Within r2SCAN+rVV10, a free-standing (010) film of 12 cation layers cut from θ (C2/m) Al2O3 (indexed on a 11.8 × 2.9 × 5.6 Å cell, bare) (remark: not checked against measurements; the k-mesh can miss a band edge) is found to have an IP (average of both sides) of 7.29 eV, a χ (mean of both faces) of 3.54 eV and a calculated band gap Eg (counting any surface states) of 3.75 eV.